Simulation summary

DFT (r2SCAN) gives N at the Σ9 (114)[1-10] symmetric tilt grain boundary in fcc Rh (interstitial, 3.26 solute atoms per nm²) a min. N-Rh interatomic distance, d_min of 1.91 Å, a QTAIM (Bader) atomic charge of the N solute of -0.78 e and an increase in normal expansion over the pure, solute-free grain boundary of 0.27 Å.